## tetragonal Co2CaGe2 (I4/mmm, no. 139), in the unit cell of CaCo2Sn2
DFT (PBEsol) results
remark: doubtful: a control may not isolate what it is meant to, or may not be quite as described
N(E) within ~0.2 eV of EF: 0.738 states/eV per atom